First-principles data

[r²SCAN] tetragonal V2Co2Ir2ZnAl in P-4m2: resistivity times mean free path along worst axis = 27.9 ×10⁻¹⁶ Ω m²
[r²SCAN] orthorhombic intermetallic Sr2Au3Al in Fmmm: resistivity times mean free path along worst axis = 31.7 ×10⁻¹⁶ Ω m²
[r²SCAN] orthorhombic intermetallic Hf2Rh3Ir3 in Pmmm: resistivity times mean free path along worst axis = 8.97 ×10⁻¹⁶ Ω m²
[r²SCAN] monoclinic intermetallic VFe2Pd8 in C2/m: resistivity times mean free path along worst axis = 23.3 ×10⁻¹⁶ Ω m², spin polarisation of current = 47 %
[r²SCAN] Zr4W2Al3C3 in C2/c: resistivity times mean free path along worst axis = 51.0 ×10⁻¹⁶ Ω m²
[r²SCAN] rhombohedral intermetallic BaNi2In in R-3m: resistivity times mean free path along worst axis = 59.0 ×10⁻¹⁶ Ω m²
[r²SCAN] Mg4Rh2Ag3 in P-3m1: resistivity times mean free path along worst axis = 16.8 ×10⁻¹⁶ Ω m²
[r2SCAN+rVV10] tetragonal La2Y4Sb3N2 in I4/mmm: resistivity times mean free path along worst axis = 296 ×10⁻¹⁶ Ω m²
[r²SCAN] tetragonal intermetallic HfCuAl5 in P4/mmm: resistivity times mean free path along worst axis = 11.6 ×10⁻¹⁶ Ω m²
[r²SCAN] rhombohedral intermetallic Pt2Au3 in R-3m: resistivity times mean free path along worst axis = 13.2 ×10⁻¹⁶ Ω m²
[r²SCAN] tetragonal intermetallic VNi6Al in P4/mmm: resistivity times mean free path along worst axis = 52.1 ×10⁻¹⁶ Ω m²
[r²SCAN] trigonal Ba3InSn2O9 (barium indium tin oxide) in P-3m1: resistivity times mean free path along worst axis = 77.4 ×10⁻¹⁶ Ω m², spin polarisation of current = -100 %